Calculated properties

ZrHfCaBaO6 (Pmmm) | r²SCAN (remark: doubtful: it includes the strain energy of another functional's geometry) | ΔHf: -3.59 eV/atom
NbEr (P-6m2) | PBEsol+U | net magnetization: 1.51 Bohr magnetons per atom
AuNaH2O2 (Pm) | PET-OMat-S (machine-learned potential) (remark: doubtful: it relaxed to a cell whose proportions differ from the given one's by over 8%) | volume: 11.7 Å³ per atom
Zn2MgO3 (P6_3mc) | PBE | ΔHf: -1.85 eV/atom
YRe2SiC (Cmcm), +3.6% shear strain between [010] and [001] | LAK | electronic DOS in a window of about ±0.2 eV centered on the Fermi energy: 0.382 states/eV per atom
GaAlN2 (P3m1), +3% biaxial strain in the (0001) plane, other dimensions held | PBE | calculated direct band gap: 2.142 eV
TiLi4S3O (Cmc2_1) | RPBE (remark: doubtful: it includes the strain energy of another functional's geometry) | ΔHf: -1.55 eV/atom
HfTi3Si4 (Pmc21) | r²SCAN+rVV10 (remark: doubtful: it includes the strain energy of another functional's geometry) | configurational energy relative to the ordered Pm structure containing 30% unlike pairs: 6.829 meV atom⁻¹